compound & case & method & remark & result \\
\hline
clean (110) facet of Mo & reaction Si(OH)(OtBu)3 → Si(OH)(OtBu)2* + OtBu* (Si(OH)(OtBu)3 = tris(tert-butoxy)(hydroxy)silane) at a full inhibitor layer of aniline (bound by aniline → C6H6N* + ½ H2; 2.6 per nm²), surface cell area 1.54 nm² & r2SCAN+rVV10 & not checked against measurements; from a constrained structure, not a true saddle & TS energy relative to separated reactants 4.18 eV; ΔE‡ (from the adsorbed state) 5.19 eV; increase in TS energy caused by the inhibitor, relative to the uninhibited surface, each at its best site 5.86 eV \\
amorphous WO3, OH coverage 4.1 nm⁻² (native WOx model) & reaction O-[C6H11]* + HfCl4 → O-HfCl3* + [C6H11]Cl at a full inhibitor layer of 3-hexyne (bound by hexyne + H* → C6H11*; 2.7 per nm²), less one molecule per cell,, surface cell area 1.46 nm² & HSE06-D3(BJ)//r2SCAN+rVV10 & not checked against measurements; from a constrained structure, not a true saddle; its electronic state is in doubt; one patch of a glass that a learned potential made; other bonds change too & TS energy relative to separated reactants 1.59 eV; ΔE‡ (from the adsorbed state) 2.52 eV \\